{"compound": "low-cristobalite SiO2(101) with surface Si–CH3 species at an areal density of 4.9 nm⁻²", "system": "surface Si atom (bonded to 3 O, and to O of the adsorbate; 2.3 Å below the adsorbate-free surface's top heavy atom) beside reacted O2 (turned into CH3O2 (with CH3 from the slab, on Si)), surface coverage 0.61 nm⁻²", "method": "r2SCAN on r2SCAN+rVV10 geometries", "remark": "other products may be lower", "atoms-in-molecules (AIM) charge on Si in the ground state [e]": 3.22, "final-state partial charge on Si from Bader analysis, including the charge of the core hole [e]": 3.48}
{"compound": "monoclinic InGaZnO4", "space_group": "#10", "system": "complex of Ga-site Sn and a Ga monovacancy, Ga and Zn ordered in rows, charge -1, spin 1/2, about C1 symmetry, nucleus: Zn with 4 O at 1.91 to 1.98 Å, 2.3 Å from the atom with the most spin", "method": "HSE06", "remark": "this charge is never the stable one", "CQ(⁶⁷Zn) [MHz]": -9.97, "quadrupole asymmetry parameter": 0.85, "Voronoi spin population of the atom [electrons]": 0.016, "integrated s spin density inside the atomic PAW sphere [electrons]": -0.006, "spin-up minus spin-down p occupation in the atom's PAW sphere [electrons]": -0.006, "atomic d spin population ρd (PAW sphere) [electrons]": 0.027}